LiBa2Al(CN2)4 (space group P212121, no. 19) by DFT (r2SCAN) → conduction-band density-of-states effective mass 2.8 m0, effective density of states in the conduction band at 300 K 1.2e+20 cm⁻³, energy separation to the next conduction band 0.00 eV, effective mass (holes) 3.4 m0, hole density-of-states effective mass 5.6 m0, effective density of states in the valence band at 300 K 3.3e+20 cm⁻³
Cu2HfTeSe2 (space group C2/m, no. 12) by DFT (r2SCAN) → conduction-band density-of-states effective mass 1.0 m0, effective density of states in the conduction band at 300 K 2.6e+19 cm⁻³, energy separation to the next conduction band 0.40 eV, effective mass (holes) 0.29 m0, hole density-of-states effective mass 0.54 m0, effective density of states in the valence band at 300 K 1e+19 cm⁻³
CsTl2FeCl5 (space group I4/mcm) by r2SCAN+U+rVV10 → conduction-band density-of-states effective mass 4.4 m0, effective density of states in the conduction band at 300 K 2.3e+20 cm⁻³, gap to the next-higher conduction band in the same spin channel 0.33 eV, hole density-of-states effective mass 20 m0, effective density of states in the valence band at 300 K 2.2e+21 cm⁻³, E(VB) − E(VB−1) in the spin channel of the valence-band maximum 0.20 eV
NiRhF6 (space group P312, no. 149) by r2SCAN+U → conduction-band density-of-states effective mass 15 m0, effective density of states in the conduction band at 300 K 1.5e+21 cm⁻³, gap to the next-higher conduction band in the same spin channel 2.11 eV, separation between the spin-up and spin-down conduction band minima 1.98 eV, effective mass (holes) 7.2 m0, hole density-of-states effective mass 8.1 m0
RbCeAuSe3 (space group Cmcm, no. 63) by r2SCAN+rVV10 → conduction-band density-of-states effective mass 34 m0, effective density of states in the conduction band at 300 K 4.9e+21 cm⁻³, energy separation to the next conduction band 0.00 eV, effective mass (holes) 1.3 m0, hole density-of-states effective mass 3.1 m0, effective density of states in the valence band at 300 K 1.3e+20 cm⁻³
Ag2AuNpCl8 (space group P-1, no. 2) by r2SCAN+rVV10 → conduction-band density-of-states effective mass 11 m0, effective density of states in the conduction band at 300 K 9e+20 cm⁻³, gap to the next-higher conduction band in the same spin channel 0.47 eV, effective mass (holes) 11 m0, hole density-of-states effective mass 7.5 m0, effective density of states in the valence band at 300 K 5.2e+20 cm⁻³
ordered Cs0.5Rb0.375Na0.125Br (space group R-3m, no. 166) by r2SCAN+rVV10 → conduction-band density-of-states effective mass 0.38 m0, effective density of states in the conduction band at 300 K 5.9e+18 cm⁻³, energy separation to the next conduction band 0.65 eV, effective mass (holes) 4.2 m0, hole density-of-states effective mass 6.9 m0, effective density of states in the valence band at 300 K 4.6e+20 cm⁻³
KHC3O2 (space group P21/c, no. 14) by DFT (r2SCAN) → conduction-band density-of-states effective mass 13 m0, effective density of states in the conduction band at 300 K 1.1e+21 cm⁻³, energy separation to the next conduction band 0.00 eV, effective mass (holes) 30 m0, hole density-of-states effective mass 22 m0, effective density of states in the valence band at 300 K 2.6e+21 cm⁻³
NdP5 (space group P21/m, no. 11) by DFT (r2SCAN) → conduction-band density-of-states effective mass 0.60 m0, effective density of states in the conduction band at 300 K 1.2e+19 cm⁻³, energy separation to the next conduction band 0.71 eV, effective mass (holes) 0.71 m0, hole density-of-states effective mass 0.82 m0, effective density of states in the valence band at 300 K 1.9e+19 cm⁻³
In2CrNpO8 (space group Cmmm, no. 65) by DFT (r2SCAN) → conduction-band density-of-states effective mass 14 m0, effective density of states in the conduction band at 300 K 1.3e+21 cm⁻³, gap to the next-higher conduction band in the same spin channel 0.64 eV, effective mass (holes) 5.4 m0, hole density-of-states effective mass 4.2 m0, effective density of states in the valence band at 300 K 2.2e+20 cm⁻³
FeRhF6 (space group P-31c, no. 163) by r2SCAN+U → conduction-band density-of-states effective mass 8.8 m0, effective density of states in the conduction band at 300 K 6.6e+20 cm⁻³, gap to the next-higher conduction band in the same spin channel 0.00 eV, separation between the spin-up and spin-down conduction band minima 0.75 eV, effective mass (holes) 7.8 m0, hole density-of-states effective mass 11 m0
LiAgPa2S6 (space group R3, no. 146) by DFT (r2SCAN) → conduction-band density-of-states effective mass 3.7 m0, effective density of states in the conduction band at 300 K 1.8e+20 cm⁻³, energy separation to the next conduction band 0.02 eV, effective mass (holes) 1.8 m0, hole density-of-states effective mass 5.3 m0, effective density of states in the valence band at 300 K 3e+20 cm⁻³
Cs2Ag2MnCl6 (space group C2/m) by r2SCAN+U+rVV10 → conduction-band density-of-states effective mass 0.43 m0, effective density of states in the conduction band at 300 K 7e+18 cm⁻³, gap to the next-higher conduction band in the same spin channel 0.92 eV, effective mass (holes) 3.9 m0, hole density-of-states effective mass 5.2 m0, effective density of states in the valence band at 300 K 3e+20 cm⁻³
BiFe2InO6 (space group R3, no. 146) by r2SCAN+U → conduction-band density-of-states effective mass 1.6 m0, effective density of states in the conduction band at 300 K 5.1e+19 cm⁻³, gap to the next-higher conduction band in the same spin channel 0.27 eV, separation between the spin-up and spin-down conduction band minima 0.12 eV, effective mass (holes) 2.2 m0, hole density-of-states effective mass 2.1 m0
SrAg2GeS4 (space group Pmn21, no. 31) by r2SCAN+rVV10 → conduction-band density-of-states effective mass 0.23 m0, effective density of states in the conduction band at 300 K 2.8e+18 cm⁻³, energy separation to the next conduction band 0.82 eV, effective mass (holes) 0.92 m0, hole density-of-states effective mass 1.2 m0, effective density of states in the valence band at 300 K 3.1e+19 cm⁻³
(NH4)2Cu2P6O18·8H2O (space group P-1, no. 2) by r2SCAN+rVV10 → conduction-band density-of-states effective mass 11 m0, effective density of states in the conduction band at 300 K 8.9e+20 cm⁻³, gap to the next-higher conduction band in the same spin channel 0.24 eV, separation between the spin-up and spin-down conduction band minima 2.96 eV, hole density-of-states effective mass 12 m0, effective density of states in the valence band at 300 K 1.1e+21 cm⁻³
NbO(AsO4) (space group P4/n, no. 85) by DFT (r2SCAN) → conduction-band density-of-states effective mass 1.2 m0, effective density of states in the conduction band at 300 K 3.2e+19 cm⁻³, energy separation to the next conduction band 0.48 eV, effective mass (holes) 3.0 m0, hole density-of-states effective mass 8.6 m0, effective density of states in the valence band at 300 K 6.4e+20 cm⁻³
Ra3SrSe4 (space group Cmmm, no. 65) by r2SCAN+rVV10 → conduction-band density-of-states effective mass 0.66 m0, effective density of states in the conduction band at 300 K 1.3e+19 cm⁻³, energy separation to the next conduction band 0.05 eV, effective mass (holes) 0.89 m0, hole density-of-states effective mass 3.1 m0, effective density of states in the valence band at 300 K 1.3e+20 cm⁻³
Sr2Ca(PO4)2 (space group R-3m) by DFT (r2SCAN) → conduction-band density-of-states effective mass 0.54 m0, effective density of states in the conduction band at 300 K 9.9e+18 cm⁻³, energy separation to the next conduction band 0.62 eV, effective mass (holes) 3.1 m0, hole density-of-states effective mass 5.8 m0, effective density of states in the valence band at 300 K 3.5e+20 cm⁻³
SrY2PdO5 (space group P4/mbm, no. 127) by DFT (r2SCAN) → conduction-band density-of-states effective mass 10 m0, effective density of states in the conduction band at 300 K 8.4e+20 cm⁻³, energy separation to the next conduction band 0.00 eV, effective mass (holes) 2.6 m0, hole density-of-states effective mass 3.0 m0, effective density of states in the valence band at 300 K 1.3e+20 cm⁻³
Mg30NiVO32 (space group P4/mmm, no. 123) by r2SCAN+U → conduction-band density-of-states effective mass 14 m0, effective density of states in the conduction band at 300 K 1.4e+21 cm⁻³, gap to the next-higher conduction band in the same spin channel 0.00 eV, separation between the spin-up and spin-down conduction band minima 0.80 eV, hole density-of-states effective mass 28 m0, effective density of states in the valence band at 300 K 3.7e+21 cm⁻³
FrBiMnCl6 (space group P312) by r2SCAN+U+rVV10 → conduction-band density-of-states effective mass 0.98 m0, effective density of states in the conduction band at 300 K 2.4e+19 cm⁻³, gap to the next-higher conduction band in the same spin channel 0.38 eV, separation between the spin-up and spin-down conduction band minima 0.06 eV, effective mass (holes) 12 m0, hole density-of-states effective mass 8.5 m0
LiGaH4 (space group Cmcm, no. 63) by DFT (r2SCAN) → conduction-band density-of-states effective mass 1.0 m0, effective density of states in the conduction band at 300 K 2.6e+19 cm⁻³, energy separation to the next conduction band 0.00 eV, effective mass (holes) 1.2 m0, hole density-of-states effective mass 3.3 m0, effective density of states in the valence band at 300 K 1.5e+20 cm⁻³
Rb2KMnF6 (space group I4/m, no. 87) by r2SCAN+U → conduction-band density-of-states effective mass 10 m0, effective density of states in the conduction band at 300 K 8.1e+20 cm⁻³, gap to the next-higher conduction band in the same spin channel 3.16 eV, separation between the spin-up and spin-down conduction band minima 2.01 eV, effective mass (holes) 6.4 m0, hole density-of-states effective mass 12 m0